reconstructed OH-terminated amorphous InGaZnO₄ after substitution of OH by Cl at an areal density of 3.4 nm⁻², recoil ejection of InCl from the surface, kick along the outward normal to the group InCl as a whole, which has 4 In-O bonds to the surface and whose In lies 1.89 Å below the highest atom, 1.16 nm² cell at 0 K, one trajectory after a recoil of 14.02 eV, the departing fragment being the kicked atoms with any ligands that hung on them, less any that have broken away
functional: r²SCAN molecular dynamics
remark: a learned potential made the glass
upward displacement of the departing fragment at t = 122.8 fs: 3.51 Å
upward displacement of the departing fragment at t = 157.3 fs: 4.00 Å
upward displacement of the departing fragment at t = 196.3 fs: 4.51 Å

(111)-oriented Si slab terminated with one H per top atom and then given 2.6 I-for-H substitutions per nm², recoil ejection of SiI from the surface, kick along the outward normal to the group SiI as a whole, which has 3 Si-Si bonds to the surface and whose Si lies 2.48 Å below the highest atom, 1.15 nm² cell at 0 K, one trajectory after a recoil of 29.13 eV, the departing fragment being the kicked atoms with any ligands that hung on them, less any that have broken away
functional: r²SCAN molecular dynamics
upward displacement of the departing fragment at t = 8.78 fs: 0.53 Å
upward displacement of the departing fragment at t = 17.82 fs: 1.05 Å
upward displacement of the departing fragment at t = 27 fs: 1.56 Å
upward displacement of the departing fragment at t = 36.32 fs: 2.06 Å
upward displacement of the departing fragment at t = 45.8 fs: 2.55 Å
upward displacement of the departing fragment at t = 55.47 fs: 3.04 Å